Within HSE06@PBE, RbH2CdOI3 (Cc) is found to have a calculated width of the largest electronic gap close to EF of 3.671 eV and a calculated occupied-unoccupied gap of 3.671 eV.
Within r2SCAN meta-GGA, a neutral S-on-Se antisite (S_Se) in Zn2SSe (R3m, rhombohedral) (28-atom cell, from the pure elements) is found to have an energy of formation of -0.30 eV.
A sheet of CrGaS2Br2 (Pmm2) (1 layer) was studied in DFT-LDA, where its highest spin moment of any atom equals 2.667 Bohr magnetons.
Sn substituting for Bi in Li2NbBiO6 (R3) (1 in 4) was studied in MACE-MPA-0 (machine-learned potential), where its energy of substitution equals -1.34 eV.
the InAl2As3 (11-20) surface (P3m1, trigonal) (6.2 Å film) was studied in HSE06@PBE, where its ionization potential (IP) equals 5.65 eV.
A neutral Ti vacancy defect (Va_Ti) (site 2 of 3) in Ti3VSi2C2 (P3m1, trigonal) (32-atom cell, from the pure elements) was studied in r2SCAN meta-GGA (remark: doubtful), where its energy of formation equals 4.99 eV.
In2GaP2Bi (P3m1, trigonal) was studied in GGA-PBEsol, where its density of states N(E) averaged over approximately EF ± 0.4 eV equals 0.066 states/eV per atom.
A neutral As vacancy defect (Vac_As) (site 3 of 3) in In6N2As3Sb (P3m1, trigonal) (36-atom cell) was studied in GGA-PBE (remark: doubtful), where its total spin moment per cell equals 0.123 Bohr magnetons and its highest spin moment of any atom equals 0.037 Bohr magnetons.
Within DFT-LDA, Hf3ZrN4 (R-3m, rhombohedral) (remark: doubtful: it includes the strain energy of another functional's geometry) is found to have a formation energy per atom of -2.39 eV atom⁻¹.
A neutral Ca vacancy defect (Vac_Ca) in CaSb2 (P2_1/m, monoclinic) (24-atom cell, Sb-rich) was studied in PW91 (remark: doubtful: it includes the strain energy of another functional's geometry), where its energy of formation equals 0.63 eV.
Within HSE06@PBE, the (110) surface of SnSiO4 (I41/amd) (11.6 Å film) is found to have a calculated minimum direct band gap of 3.395 eV.
HfZr2CN2 (Immm, orthorhombic) was studied in revPBE (remark: doubtful: it includes the strain energy of another functional's geometry), where its formation energy per atom equals -1.43 eV atom⁻¹.